First-principles data

Within r2SCAN, La3BeVS7 (P63) (at 600 K) is found to have a lattice thermal conductivity within one 100 nm grain (a) of 0.66 W/(m K), a lattice thermal conductivity within one 100 nm grain (b) of 0.66 W/(m K) and a lattice thermal conductivity within one 100 nm grain (c) of 1.2 W/(m K).